When Ta₃WSe₈ (Cm, No. 8) is calculated with r²SCAN+rVV10, the energy above hull is 4 meV/atom.
We ran r2SCAN meta-GGA on HgZnS₂ (Cm, No. 8) and found that its hole polaron mass is 0.60 m_e.
We ran r²SCAN with HSE06 band edges on Nb on Zr's site in Hf7ZrO16 (P1) (in the growth that favours it most) and found that its formation energy with Fermi level at valence band top (charge +1) is -3.40 eV, its formation energy with Fermi level at valence band top (charge 0) is 0.55 eV and its formation energy with Fermi level at valence band top (charge -1) is 4.92 eV.
When Sr₄SnBiO (Cmcm, No. 63) is calculated with r²SCAN+rVV10, the field gradient Vzz (Sn) is 12.1 ×10²¹ V/m², the field gradient's asymmetry (Sn) is 0.34, the field gradient Vzz (Bi) is -2.01 ×10²¹ V/m², the field gradient's asymmetry (Bi) is 0.13, the quadrupole coupling size (Bi) is 20.5 MHz and the highest NQR line (Bi) is 3.41 MHz.
We ran r2SCAN meta-GGA on Mg₂Ir₂Ga (P4/mbm, No. 127) and found that its field gradient Vzz (Ir) is -7.45 ×10²¹ V/m² and its field gradient's asymmetry (Ir) is 0.69.
When La₂PdPt (R3̄m, No. 166) is calculated with r2SCAN meta-GGA, the field gradient Vzz (Pt) is 1.69 ×10²¹ V/m² and the field gradient's asymmetry (Pt) is 0.00.
We ran r²SCAN+rVV10 on fluorite CaF₂(111)/cubic Ge(111) and found that its work of separation is 0.34 J/m² and its interface dipole is -0.20 eV.
When Cmcm LaRh(010) on R-3 Ba2BiSbO6(11-20) is calculated with r²SCAN+rVV10 with HSE06 band edges (remark: this method failed a lab check: a barrier's change between two metals on one substrate), the electron barrier is 0.74 eV.
We ran r2SCAN meta-GGA on the 197Au Mössbauer spectrum of Hf₁₀AuSn₇ (P3̄1m, No. 162) and found that its quadrupole splitting (Au) is -0.67 mm/s, its field gradient Vzz (Au) is -6.35 ×10²¹ V/m² and its field gradient's asymmetry (Au) is 0.00.
When Cs₃HgMn₂Cl₉ (R3̄m, No. 166) is calculated with r²SCAN+SOC, the orbital moments (spins along c, Mn) is 0.005 μB and the orbital moments (spins along a, Mn) is 0.004 μB.
We ran r2SCAN meta-GGA on Mg₈CuAu₂ (Immm, No. 71) and found that its field gradient Vzz (Au) is -2.82 ×10²¹ V/m² and its field gradient's asymmetry (Au) is 0.15.
We ran r²SCAN+rVV10 on KTlHgSnTe₄ (I222, No. 23) and found that its rms displacement at 298 K (Hg, a) is 0.117 Å, its rms displacement at 298 K (Hg, b) is 0.185 Å, its rms displacement at 298 K (Hg, c) is 0.195 Å, its rms displacement at 298 K (Sn, a) is 0.108 Å, its rms displacement at 298 K (Sn, b) is 0.129 Å and its rms displacement at 298 K (Sn, c) is 0.128 Å.
When LaIrCuGa2 (P4/nmm) is calculated with r2SCAN meta-GGA, the quadrupole coupling size (Ir) is 434 MHz and the highest NQR line (Ir) is 217 MHz.
We ran r2SCAN meta-GGA on Ca₂HgF₆ (Immm, No. 71) and found that its field gradient Vzz (Hg) is 0.97 ×10²¹ V/m² and its field gradient's asymmetry (Hg) is 0.47.
We ran r²SCAN with HSE06 band edges on a Eu dopant on a Pb site in Pb₃ZrTi₂O₉ (Pmm2, No. 25) (Wyck. 1a, frac. coords. 0 0 0, most defect-favoring growth limit) and found that its formation energy with Fermi level at valence band top (charge 0) is 0.21 eV.
When ThCr2Si2-type RbCo2Se2 (I4/mmm) is calculated with r²SCAN shifted to the HSE06 gap, the refractive index at long wavelengths is 2.84, the electronic permittivity is 8.15, the refractive index at 589 nm is 3.64, the birefringence at long wavelengths is 0.686, the birefringence at 589 nm is 2.011 and the onset of direct absorption at 1 per μm is 1.42 eV.
When HfS₂ (P6₃/mmc, No. 194) is calculated with r²SCAN+SOC (remark: The undoped crystal's own electrons and holes change the coefficient by 10 μV/K or more up to 10¹⁸ per cm³ at 900 K, and the second set's often at heavier doping and lower temperature too. Those values hang on the gap, and on giving electrons and holes the same relaxation time. r2SCAN usually makes a gap too narrow. HSE06 gives these bands a gap of 1.82 eV), the undoped conductivity over relaxation time (a, 600 K) is 4e-05 ×10¹⁸ per Ω m s and the undoped conductivity over relaxation time (c, 600 K) is 3.8e-05 ×10¹⁸ per Ω m s.
We ran r²SCAN+SOC on Ti₃Cr₂Si₃ (P6₃/mcm, No. 193) and found that its orbital moments (spins along c, Cr) is -0.001 μB and its orbital moments (spins along a, Cr) is -0.004 μB.
We ran r2SCAN meta-GGA on Y₂ScPt₂ (P4/mbm, No. 127) and found that its field gradient Vzz (Pt) is -12.0 ×10²¹ V/m² and its field gradient's asymmetry (Pt) is 0.17.
We ran r²SCAN+SOC on holes in HfSiSe (P4/nmm, No. 129) (remark: The undoped crystal's own electrons and holes change the coefficient by 10 μV/K or more up to 10²¹ per cm³ at 300 K, up to 10²¹ at 600 K and up to 10²¹ at 900 K, and the second set's often at heavier doping and lower temperature too. Those values, of which some even have their sign reversed, hang on the overlap, and on giving electrons and holes the same relaxation time. r2SCAN can close a real gap. HSE06 gives these bands no gap) and found that its Seebeck coefficient at 300 K (doping 1e+20 per cm³) is -4 μV/K and its Seebeck coefficient at 300 K (doping 1e+21 per cm³) is -4 μV/K.
We ran r2SCAN meta-GGA on the 193Ir Mössbauer spectrum of La₃IrAg (P1̄, No. 2) and found that its quadrupole splitting (Ir) is -3.89 mm/s, its field gradient Vzz (Ir) is -23.6 ×10²¹ V/m² and its field gradient's asymmetry (Ir) is 0.66.
We ran r²SCAN+rVV10 with HSE06 band edges on cubic PbSe(110) with a cubic Ir₃Ge₇(110) overlayer (remark: this method failed a lab check: a barrier's change between two metals on one substrate) and found that its electron barrier is -0.06 eV.
When CuThI (P3̄m1, No. 164) is calculated with r²SCAN+rVV10, the magnetic moment is 0.00 μB per atom.
We ran r2SCAN meta-GGA on Sr₂LaMg₂In₂ (R3̄m, No. 166) and found that its field gradient Vzz (In) is 9.34 ×10²¹ V/m², its field gradient's asymmetry (In) is 0.00, its quadrupole coupling size (In) is 174 MHz and its highest NQR line (In) is 29.1 MHz.
We ran r²SCAN+SOC on VCr₂Pd₉ (P4/mmm, No. 123) and found that its orbital moments (spins along c, Cr) is 0.011 μB, its orbital moments (spins along a, V) is 0.004 μB and its orbital moments (spins along a, Cr) is 0.010 μB.
When a neutral La monovacancy in La₆Mg₂₃Sb (Fm3̄m, No. 225) (La-rich growth conditions) is calculated with r2SCAN meta-GGA (remark: ends as Mg on La's site beside a vacancy of Mg), the formation energy is 2.56 eV.
When La₂Pt₃Zn₆ (P6̄2m, No. 189) is calculated with r2SCAN meta-GGA, the field gradient Vzz (La) is 0.77 ×10²¹ V/m², the quadrupole coupling size (La) is 3.83 MHz, the highest NQR line (La) is 0.821 MHz, the field gradient Vzz (Pt) is -26.9 ×10²¹ V/m² and the field gradient's asymmetry (Pt) is 0.55.
We ran r²SCAN+SOC on CaMg₂VF₈ (Cmmm, No. 65) and found that its magnetic anisotropy constant is 0.0011 MJ/m³ and its magnetic anisotropy energy is 0.0010 meV per magnetic atom.
When K₂PbMnCl₆ (C2/m, No. 12) is calculated with r²SCAN+SOC, the orbital moments (spins along [1 0 0.63], Mn) is 0.006 μB and the orbital moments (spins along b, Mn) is 0.006 μB.
When a Co dopant on a Mg site in α-Mg₂V₂O₇ (reduced coordinates (0.15, 0.12, 0.46), position 4e) is calculated with r²SCAN with HSE06 band edges, the zero phonon line (electron capture at charge +2) is 4.03 eV, the relaxation energy (electron capture at charge +2) is 0.52 eV, the mean phonon energy (electron capture at charge +2) is 96 meV, the emission peak if radiative (electron capture at charge +2) is 3.51 eV and the emission width at 300 K (electron capture at charge +2) is 0.54 eV.
We ran r2SCAN meta-GGA on Mg₈Pd₂Pt (Immm, No. 71) and found that its field gradient Vzz (Pt) is -11.5 ×10²¹ V/m² and its field gradient's asymmetry (Pt) is 0.44.
When IrMoTe4 (P1) is calculated with r²SCAN+rVV10, the magnetic moment is 0.00 μB per atom.